Calculated properties

Calculations on electron transport in Al2BaTe4 (Cccm, no. 66) with HSE06 with spin–orbit coupling yield a Seebeck coefficient at 300 K (doping 1e+18 per cm³) of -346 μV/K, a Seebeck coefficient at 300 K (doping 1e+19 per cm³) of -162 μV/K and a Seebeck coefficient at 300 K (doping 1e+20 per cm³) of -46 μV/K.

Calculations on Ga2BaSiSe6 (P1, no. 1) (300 K) with r²SCAN+rVV10 yield a lattice thermal conductivity of 0.90 W/(m K), an isotopically pure lattice thermal conductivity of 0.93 W/(m K), a lattice thermal conductivity in 100 nm grains of 0.73 W/(m K), a lattice thermal diffusivity of 0.61 mm²/s, an isochoric heat capacity of 1.47 MJ/(m³ K) and a heat capacity weighted anharmonic linewidth percent of frequency of 2.0.

Calculations on Ag2Ca (Imma, no. 74) with r²SCAN yield a resistivity rise at 300 K of 0.35 % per K, a resistivity at 77 K of 1.6 μΩ cm, a resistivity of 8nm wire along best of three axes at 300 K of 17 μΩ cm, a current weighted mean free path at 300 K of 20 nm, a Drude lifetime at 300 K of 23 fs and an electronic thermal conductivity by Wiedemann Franz at 300 K of 95 W/(m K).

With r²SCAN+rVV10, we obtain for Zn2P2S6 (C2/m, no. 12) a vibrational free energy (50 K) of 47 meV/atom, a vibrational free energy (100 K) of 44 meV/atom, a vibrational free energy (200 K) of 29 meV/atom, a vibrational free energy (298 K) of 5 meV/atom, a vibrational free energy (600 K) of -109 meV/atom and a vibrational free energy (1000 K) of -317 meV/atom.

With r²SCAN, we obtain for TiBi2O5 (Cmc21, no. 36) (remark: signs depend on the cell's orientation) a second-harmonic coefficient (d32) of -3.26 pm/V, a second-harmonic coefficient (d33) of 3.16 pm/V and a second-harmonic coefficient (d31) of -2.52 pm/V.

Calculations on HgMgS2 (R3m, no. 160) with r²SCAN (remark: signs depend on the cell's orientation) yield a Pockels coefficient (r22) of -8.18 pm/V, a Pockels coefficient (r51) of -3.57 pm/V, a Pockels coefficient (r33) of 3.21 pm/V and a Pockels coefficient (r13) of -3.07 pm/V.

With r²SCAN, we obtain for Pb3Zr5Se (P63/mcm, no. 193) a percent change of axes for 1 percent of volume (a) of 0.30 and a percent change of axes for 1 percent of volume (c) of 0.41.

With r²SCAN and r²SCAN+rVV10, we obtain for Pb4SeBr6 (Imm2, no. 44) a refractive indices for light polarised (along a) of 2.550, a refractive indices for light polarised (along b) of 2.453 and a refractive indices for light polarised (along c) of 2.438.

With r²SCAN+rVV10, we obtain for DySBr (Pmmn, no. 59) a rms displacement along one axis at 298 K (Dy) of 0.107 Å, a rms displacement along one axis at 298 K (S) of 0.107 Å and a rms displacement along one axis at 298 K (Br) of 0.147 Å.

Calculations on GeSb2Se4 (R3m, no. 160) with r²SCAN with spin–orbit coupling (remark: The undoped crystal's own electrons and holes change the coefficient by 10 μV/K or more up to 10¹⁹ per cm³ at 300 K, up to 10²⁰ at 600 K and up to 10²⁰ at 900 K, and the second set's often at heavier doping and lower temperature too. Those values, of which some even have their sign reversed, hang on the gap, and on giving electrons and holes the same relaxation time. r2SCAN usually makes a gap too narrow. HSE06 gives these bands a gap of 0.08 eV) yield a undoped Seebeck coefficient (a, 300 K) of 21 μV/K, a undoped Seebeck coefficient (a, 600 K) of 16 μV/K, a undoped Seebeck coefficient (a, 900 K) of -12 μV/K, a undoped Seebeck coefficient (c, 300 K) of 123 μV/K, a undoped Seebeck coefficient (c, 600 K) of 116 μV/K and a undoped Seebeck coefficient (c, 900 K) of 34 μV/K.

Calculations on W3MoSe8 (P-6m2) with r²SCAN with spin–orbit coupling (remark: The undoped crystal's own electrons and holes change the coefficient by 10 μV/K or more up to 10¹⁸ per cm³ at 900 K, and the second set's often at heavier doping and lower temperature too. Those values hang on the gap, and on giving electrons and holes the same relaxation time. r2SCAN usually makes a gap too narrow. HSE06 gives these bands a gap of 1.31 eV) yield a undoped Seebeck coefficient (a, 600 K) of -68 μV/K and a undoped Seebeck coefficient (a, 900 K) of 5 μV/K.

With r²SCAN, we obtain for Bi2W3O16Te2 (C2/c, no. 15) (300 K) a lattice thermal conductivity within one 100 nm grain (a) of 1.1 W/(m K), a lattice thermal conductivity within one 100 nm grain (b) of 1.2 W/(m K) and a lattice thermal conductivity within one 100 nm grain (c) of 1.1 W/(m K).